HSE06 gives SrAl2S4 in Cccm a calculated widest gap near the Fermi level of 5.015 eV and a calculated gap between filled and empty levels of 5.015 eV.
HSE06 predicts that FeCo2PdB4 in P-1 has a density of states within about 0.4 eV of the Fermi level of 0.156 states/eV per atom.
HSE06 predicts that the (101) surface of BaScAs in P4/nmm (11.9 Å film) has a calculated band gap of 0.0 eV.
PBEsol gives a Hg atom occupying a Tl lattice site in KTlTe5 in Cm (on 1 of 4 sublattice sites) a density of states within about 0.4 eV of the Fermi level of 0.319 states/eV per atom.
HSE06+D3(BJ) gives ordered Al2Se1.5S1.5 in Cm a hole mass (harmonic mean over directions) of 0.704 m_e, a shear modulus (Hill average) of 26.10 GPa, a Young's modulus (Hill average) of 66.37 GPa, a highest zone-centre vibration of the computed cell of 506.9 cm⁻¹, an energy of mixing from Al2S3 and Al2Se3 in the Cmc21 structure of 13.62 meV/atom and a Poisson's ratio (Hill average) of 0.271.
r²SCAN predicts that a Na atom occupying a Fe lattice site in FeSi2 in P4/mmm (25% Na substitution) has a lattice constant a of 2.860 Å, a lattice constant c of 5.078 Å, a mean distance from the doped site to its 8 nearest neighbours of 2.566 Å and a change in volume per atom of 13.21 %.
HISS predicts that IrIn2O6 in Pnnm (remark: doubtful: the run may have ended in a false, metastable or unconverged electronic or spin state) has a density of states within about 0.4 eV of the Fermi level of 0.166 states/eV per atom.
PBEsol gives Al substituting for Ga in BaCaZn2Ga2 in P-3m1 (1 in 8) a substitution energy of 0.5 eV.